## Si-terminated bare CoSi2(111) surface (outermost trilayer Si-Co-Si), surface Co atom (bonded to 7 Si, and to Cl of the adsorbate; 0.5 Å below the adsorbate-free surface's top heavy atom; one of 2 alike) beside intact adsorbed SnCl4, adsorption density 0.91 nm⁻²
r2SCAN+rVV10 results
remark: partly dissociated, with a bond stretched by over 18%; at best metastable, as a reacted form is lower
shortest bond length Co-Si: 2.26 Å
longest bond length Co-Si: 2.37 Å
bond length Co-Cl (to the adsorbate): 2.47 Å